Calculated properties

orthorhombic SnSiO4 (Cmmm, No. 65)
functional: LDA
E_f: -2.43 eV per atom

monoclinic KInGe2O6 (C2/c, No. 15)
functional: LDA
E_f: -2.06 eV per atom

monoclinic AcCuF6 (C2/m, No. 12)
functional: HSE06
E_f: -2.95 eV per atom

tetragonal La3FeGe (P4mm, No. 99)
functional: HSE06
E_f: -0.01 eV per atom